Simulation summary

## La2AuZn3 (Fmmm), (111) surface
r2SCAN results
remark: on (111), N next to La, H to La and Zn
energy barrier for NH3 dissociation from the molecularly adsorbed state (r²SCAN): 0.88 eV
ΔE‡_diss from NH3(g) (r²SCAN): 0.09 eV
EFS(NH3 dissociation, adjacent fragments, r²SCAN): -1.20 eV
transition-state (TS) energy for NH3 splitting at the r2SCAN level: 0.091 eV

## Tb5 Tl1 Zn4 (#123), (110) surface plane
r2SCAN results
remark: on (110), N next to Tb, H to Tb and Zn
energy barrier for NH3 dissociation from the molecularly adsorbed state (r²SCAN): 0.94 eV
EFS(NH3 dissociation, adjacent fragments, r²SCAN): -1.88 eV
transition-state (TS) energy for NH3 splitting at the r2SCAN level: -0.126 eV

## chalcopyrite MgSiAs2, (110) surface plane
r2SCAN results
remark: on (110), N next to Si, H to As
energy barrier for NH3 dissociation from the molecularly adsorbed state (r²SCAN): 1.01 eV
transition-state (TS) energy for NH3 splitting at the r2SCAN level: -0.327 eV
EFS(NH3 dissociation, adjacent fragments, r²SCAN): -1.25 eV

## ScTi4N5 (Immm), (010) surface
r2SCAN results
remark: on (010), N next to Ti, H to N and Ti
energy barrier for NH3 dissociation from the molecularly adsorbed state (r²SCAN): 0.85 eV
ΔE‡_diss from NH3(g) (r²SCAN): 0.13 eV
transition-state (TS) energy for NH3 splitting at the r2SCAN level: 0.133 eV

## Al2 In3 Sr3 (#63), (010) surface plane
r2SCAN results
remark: on (010), N next to Sr, H to In and Sr
energy barrier for NH3 dissociation from the molecularly adsorbed state (r²SCAN): 1.14 eV
ΔE‡_diss from NH3(g) (r²SCAN): 0.38 eV
transition-state (TS) energy for NH3 splitting at the r2SCAN level: 0.38 eV

## Al1 Hf3 N1 (#63), (130) surface plane
r2SCAN results
remark: on (130), next to Hf
energy barrier for NH3 dissociation from the molecularly adsorbed state (r²SCAN): 0.74 eV
EFS(NH3 dissociation, adjacent fragments, r²SCAN): -2.44 eV
transition-state (TS) energy for NH3 splitting at the r2SCAN level: -0.515 eV

## C1 N7 Ti8 (#225), (100) surface plane
r2SCAN results
remark: on the Ti4CN3 side of (100), N next to Ti, H to C and Ti
energy barrier for NH3 dissociation from the molecularly adsorbed state (r²SCAN): 0.97 eV
ΔE‡_diss from NH3(g) (r²SCAN): 0.27 eV
transition-state (TS) energy for NH3 splitting at the r2SCAN level: 0.272 eV

## Co2 In5 Zr4 (#10), (10-1) surface plane
r2SCAN results
remark: on (10−1), next to Zr
energy barrier for NH3 dissociation from the molecularly adsorbed state (r²SCAN): 1.21 eV
ΔE‡_diss from NH3(g) (r²SCAN): 0.45 eV
transition-state (TS) energy for NH3 splitting at the r2SCAN level: 0.452 eV

## hexagonal C40 TiSi2, (10-11) surface plane
r2SCAN results
remark: on (10−11), next to Si
energy barrier for NH3 dissociation from the molecularly adsorbed state (r²SCAN): 1.21 eV
ΔE‡_diss from NH3(g) (r²SCAN): 0.29 eV
transition-state (TS) energy for NH3 splitting at the r2SCAN level: 0.295 eV

## B2 Fe1 V2 (#127), (201) surface plane
r2SCAN results
remark: on (201), next to V
energy barrier for NH3 dissociation from the molecularly adsorbed state (r²SCAN): 0.84 eV
transition-state (TS) energy for NH3 splitting at the r2SCAN level: -0.33 eV

## PrNi (Cmcm), (010) surface
r2SCAN results
remark: on (010), N next to Pr, H to Ni and Pr
energy barrier for NH3 dissociation from the molecularly adsorbed state (r²SCAN): 0.65 eV
EFS(NH3 dissociation, adjacent fragments, r²SCAN): -1.77 eV
transition-state (TS) energy for NH3 splitting at the r2SCAN level: -0.011 eV

## O1 Sn1 Ti3 (#63), (130) surface plane
r2SCAN results
remark: on (130), next to Ti
energy barrier for NH3 dissociation from the molecularly adsorbed state (r²SCAN): 0.67 eV
EFS(NH3 dissociation, adjacent fragments, r²SCAN): -1.81 eV
transition-state (TS) energy for NH3 splitting at the r2SCAN level: -0.412 eV

## Sc5 Si1 Te5 (#12), (010) surface plane
r2SCAN results
remark: on (010), N next to Sc, H to Sc and Si
energy barrier for NH3 dissociation from the molecularly adsorbed state (r²SCAN): 1.24 eV
ΔE‡_diss from NH3(g) (r²SCAN): 0.09 eV
EFS(NH3 dissociation, adjacent fragments, r²SCAN): -0.41 eV
transition-state (TS) energy for NH3 splitting at the r2SCAN level: 0.094 eV

## Cu14 In1 Zn1 (#123), (001) surface plane
r2SCAN results
remark: on the Cu side of (001), next to Cu
energy barrier for NH3 dissociation from the molecularly adsorbed state (r²SCAN): 1.29 eV
ΔE‡_diss from NH3(g) (r²SCAN): 0.77 eV
EFS(NH3 dissociation, adjacent fragments, r²SCAN): -0.33 eV
transition-state (TS) energy for NH3 splitting at the r2SCAN level: 0.766 eV

## In1 N1 Ni3 (#221), (100) surface plane
r2SCAN results
remark: on the Ni2N side of (100), N next to Ni, H to N
energy barrier for NH3 dissociation from the molecularly adsorbed state (r²SCAN): 1.21 eV
ΔE‡_diss from NH3(g) (r²SCAN): 0.74 eV
EFS(NH3 dissociation, adjacent fragments, r²SCAN): 0.69 eV
transition-state (TS) energy for NH3 splitting at the r2SCAN level: 0.745 eV

## Cu4 Ge2 Hf3 (#189), (11-21) surface plane
r2SCAN results
remark: on the Cu side of (11−21), N next to Hf, H to Cu and Hf
energy barrier for NH3 dissociation from the molecularly adsorbed state (r²SCAN): 0.75 eV
EFS(NH3 dissociation, adjacent fragments, r²SCAN): -2.98 eV
transition-state (TS) energy for NH3 splitting at the r2SCAN level: -0.735 eV

## NiSi2P3 (Imm2), (010) surface
r2SCAN results
remark: on (010), N next to Si, H to P
energy barrier for NH3 dissociation from the molecularly adsorbed state (r²SCAN): 0.79 eV
EFS(NH3 dissociation, adjacent fragments, r²SCAN): -1.04 eV
transition-state (TS) energy for NH3 splitting at the r2SCAN level: -0.364 eV

## Ce3AsS3 (P213), (100) surface
r2SCAN results
remark: on (100), N next to Ce, H to As and Ce
energy barrier for NH3 dissociation from the molecularly adsorbed state (r²SCAN): 0.51 eV
transition-state (TS) energy for NH3 splitting at the r2SCAN level: -0.414 eV

## YScZn (P4/nmm), (001) surface
r2SCAN results
remark: on (001), next to Y
energy barrier for NH3 dissociation from the molecularly adsorbed state (r²SCAN): 0.73 eV
transition-state (TS) energy for NH3 splitting at the r2SCAN level: -0.078 eV
EFS(NH3 dissociation, adjacent fragments, r²SCAN): -2.56 eV

## NbGeSb (P4/nmm), (001) surface
r2SCAN results
remark: on (001), N next to Nb, H to Sb
energy barrier for NH3 dissociation from the molecularly adsorbed state (r²SCAN): 1.53 eV
ΔE‡_diss from NH3(g) (r²SCAN): 1.30 eV
EFS(NH3 dissociation, adjacent fragments, r²SCAN): 0.99 eV
transition-state (TS) energy for NH3 splitting at the r2SCAN level: 1.304 eV

## CaSmGa (P63/mmc), (11-24) surface
r2SCAN results
remark: on (11−24), next to Ca and Sm
energy barrier for NH3 dissociation from the molecularly adsorbed state (r²SCAN): 0.52 eV

## hexagonal MoP, (10-11) surface plane
r2SCAN results
remark: on the Mo side of (10−11), nearest to Mo
energy barrier for NH3 dissociation from the molecularly adsorbed state (r²SCAN): 0.97 eV
EFS(NH3 dissociation, adjacent fragments, r²SCAN): -1.93 eV
transition-state (TS) energy for NH3 splitting at the r2SCAN level: -0.114 eV

## Sc3 Se1 (#63), (010) surface plane
r2SCAN results
remark: on the second side of (010), next to Sc
energy barrier for NH3 dissociation from the molecularly adsorbed state (r²SCAN): 0.65 eV
EFS(NH3 dissociation, adjacent fragments, r²SCAN): -2.55 eV
transition-state (TS) energy for NH3 splitting at the r2SCAN level: -0.53 eV

## Ba6 In5 N1 (#167), (10-14) surface plane
r2SCAN results
remark: on (10−14), N next to Ba, H to Ba and In
energy barrier for NH3 dissociation from the molecularly adsorbed state (r²SCAN): 0.71 eV
ΔE‡_diss from NH3(g) (r²SCAN): 0.02 eV
EFS(NH3 dissociation, adjacent fragments, r²SCAN): -1.56 eV
transition-state (TS) energy for NH3 splitting at the r2SCAN level: 0.02 eV

## Ge1 In4 La3 (#140), (101) surface plane
r2SCAN results
remark: on (101), N next to La, H to In and La
energy barrier for NH3 dissociation from the molecularly adsorbed state (r²SCAN): 0.82 eV
transition-state (TS) energy for NH3 splitting at the r2SCAN level: -0.109 eV

## Mg1 Ni1 Ti1 (#129), (001) surface plane
r2SCAN results
remark: on (001), N next to Mg, H to Mg and Ni
energy barrier for NH3 dissociation from the molecularly adsorbed state (r²SCAN): 1.31 eV
ΔE‡_diss from NH3(g) (r²SCAN): 0.60 eV
transition-state (TS) energy for NH3 splitting at the r2SCAN level: 0.6 eV

## N2 Ni1 Zr2 (#139), (110) surface plane
r2SCAN results
remark: on (110), N next to Zr, H to Ni and Zr
energy barrier for NH3 dissociation from the molecularly adsorbed state (r²SCAN): 0.85 eV
EFS(NH3 dissociation, adjacent fragments, r²SCAN): -1.36 eV
transition-state (TS) energy for NH3 splitting at the r2SCAN level: -0.117 eV

## Cu2 Ga3 Hf2 (#63), (112) surface plane
r2SCAN results
remark: on (112), N next to Hf, H to Cu and Hf
energy barrier for NH3 dissociation from the molecularly adsorbed state (r²SCAN): 1.06 eV
transition-state (TS) energy for NH3 splitting at the r2SCAN level: -0.404 eV

## MgZr4N5 (I4/m), (001) surface
r2SCAN results
remark: on (001), N next to Zr, H to N and Zr
energy barrier for NH3 dissociation from the molecularly adsorbed state (r²SCAN): 0.69 eV
transition-state (TS) energy for NH3 splitting at the r2SCAN level: -0.048 eV

## As1 Co1 S1 (#31), (110) surface plane
r2SCAN results
remark: on (110), N next to Co, H to As
energy barrier for NH3 dissociation from the molecularly adsorbed state (r²SCAN): 1.48 eV
ΔE‡_diss from NH3(g) (r²SCAN): 0.39 eV
EFS(NH3 dissociation, adjacent fragments, r²SCAN): 0.34 eV
transition-state (TS) energy for NH3 splitting at the r2SCAN level: 0.387 eV

## ordered Zr0.5Ti0.5N (#123), (110) surface plane
r2SCAN results
remark: on (110), N next to Zr, H to N and Zr
energy barrier for NH3 dissociation from the molecularly adsorbed state (r²SCAN): 0.81 eV
transition-state (TS) energy for NH3 splitting at the r2SCAN level: -0.039 eV

## B33 ZrNi (Cmcm), (010) surface
r2SCAN results
remark: on (010), N next to Zr, H to Ni and Zr
energy barrier for NH3 dissociation from the molecularly adsorbed state (r²SCAN): 0.67 eV
EFS(NH3 dissociation, adjacent fragments, r²SCAN): -2.28 eV
transition-state (TS) energy for NH3 splitting at the r2SCAN level: -0.359 eV